Crystal  Symmetry  Case  Method  Net spin on the atom (in its Voronoi cell) [electrons]
monoclinic hafnium(IV) oxide  #14  Y_Hf-Ta_Hf pair, charge +1, spin 1/2, about C1 symmetry, nucleus: Hf with 7 O at 2.06 to 2.18 Å, 2.15 Å from the atom with the most spin  PBEsol on HSE06 geometries  -0.011
gallium monophosphide  -  Pt_Ga defect, charge -2, spin 1/2, about Cs symmetry, nucleus: Ga with 4 P at 2.32 to 2.38 Å, 3.72 Å from the atom with the most spin, mean of 3 alike  r2SCAN on HSE06 geometries  0.024
ordered Hf0.5Zr0.5O2  #7  W_Hf-Al_Zr pair, polar orthorhombic phase, Hf and Zr in alternate (001) planes, charge -2, spin 3/2, about C1 symmetry, nucleus: Zr with 7 O at 2.02 to 2.41 Å, 3.06 Å from the atom with the most spin  DD-PBE0 on HSE06 geometries  0.076
zircon-type hafnium(IV) silicate  -  B_Si-Al_Si pair, charge -1, spin 1/2, about Cs symmetry, nucleus: Hf with 8 O at 2.08 to 2.36 Å, 2.36 Å from the atom with the most spin  r2SCAN on HSE06 geometries  -0.010